{"compound": "Sr₃Al₃N₅", "space_group": "P-1", "method": "r2SCAN", "effective electron mass at 2° to the [111] direction [m_0]": 0.32, "effective electron mass at 19° to the [1−10] direction [m_0]": 0.35, "effective electron mass at 6° to the [11−1] direction [m_0]": 0.41}